Computed values

crystal, case, theory, remark, As 3d binding energy shift with respect to the pristine bulk [eV]
gallium(III) arsenide, "O atom occupying an As lattice site (O_As), charge +1, atom: As with 4 Ga at 2.39 to 2.48 Å, 4.5 Å from the defect", PBEsol ΔSCF on r²SCAN geometries, such values missed their lab check; one k-point can split like atoms by about 0.3 eV, 0.34